First-principles data

[r²SCAN+rVV10, for the best-conducting or the mean polarisation] KIn2Sb2 (space group C2/m) (remark: above a zero of ε1 at 1.06 eV that is too damped to count): lowest plasmon energy (best-conducting or mean polarization) = 11.85 eV
[r²SCAN, for the best-conducting or the mean polarisation] LaSnZn (space group #194) (remark: above a zero of ε1 at 0.29 eV that is too damped to count): lowest plasmon energy (best-conducting or mean polarization) = 12.68 eV
[r²SCAN, for the best-conducting or the mean polarisation] CoScSi2Zr (space group #12) (remark: above a zero of ε1 at 0.59 eV that is too damped to count): lowest plasmon energy (best-conducting or mean polarization) = 17.88 eV
[r²SCAN, for the best-conducting or the mean polarisation] Al6Sr5 (space group #187) (remark: above a zero of ε1 at 0.73 eV that is too damped to count): lowest plasmon energy (best-conducting or mean polarization) = 11.07 eV
[r²SCAN+rVV10, for the best-conducting or the mean polarisation] In3Sc7 (space group #71) (remark: above a zero of ε1 at 0.71 eV that is too damped to count): lowest plasmon energy (best-conducting or mean polarization) = 13.11 eV
[r²SCAN, for the best-conducting or the mean polarisation] MoIr2 (space group Pnma) (remark: above a zero of ε1 at 1.30 eV that is too damped to count): lowest plasmon energy (best-conducting or mean polarization) = 12.81 eV
[r²SCAN+rVV10, for the best-conducting or the mean polarisation] beta-diniobium nitride (remark: above a zero of ε1 at 0.79 eV that is too damped to count): lowest plasmon energy (best-conducting or mean polarization) = 14.48 eV
[r²SCAN, for the best-conducting or the mean polarisation] Al3CuNd (space group #107) (remark: above a zero of ε1 at 0.95 eV that is too damped to count): lowest plasmon energy (best-conducting or mean polarization) = 14.01 eV
[r²SCAN, for the best-conducting or the mean polarisation] Ba2YCu2CoO7 (space group Pmmm): lowest plasmon energy (best-conducting or mean polarization) = 2.22 eV
[r²SCAN, for the best-conducting or the mean polarisation] Hf2NTi (space group #71) (remark: above a zero of ε1 at 1.42 eV that is too damped to count): lowest plasmon energy (best-conducting or mean polarization) = 17.40 eV
[r²SCAN+rVV10, for the best-conducting or the mean polarisation] Bi4InLa2 (space group #115) (remark: above a zero of ε1 at 1.33 eV that is too damped to count): lowest plasmon energy (best-conducting or mean polarization) = 12.51 eV
[PBEsol, for the best-conducting or the mean polarisation] Au2ErIn (space group #225), wavelength: 350, thickness: 10 (remark: above a zero of ε1 at 3.22 eV that is too damped to count): lowest plasmon energy (best-conducting or mean polarization) = 12.18 eV
[r²SCAN, for the best-conducting or the mean polarisation] MgN4Ti3 (space group #166): lowest plasmon energy (best-conducting or mean polarization) = 1.93 eV
[r²SCAN, for the best-conducting or the mean polarisation] Cu2Sb2Sr (space group #129) (remark: above a zero of ε1 at 1.78 eV that is too damped to count): lowest plasmon energy (best-conducting or mean polarization) = 13.47 eV
[r²SCAN, for the best-conducting or the mean polarisation] BaMgIn3 (space group I-4m2) (remark: above a zero of ε1 at 1.02 eV that is too damped to count): lowest plasmon energy (best-conducting or mean polarization) = 10.56 eV
[r²SCAN, for the best-conducting or the mean polarisation] GaOZr3 (space group #63) (remark: above a zero of ε1 at 1.61 eV that is too damped to count): lowest plasmon energy (best-conducting or mean polarization) = 7.09 eV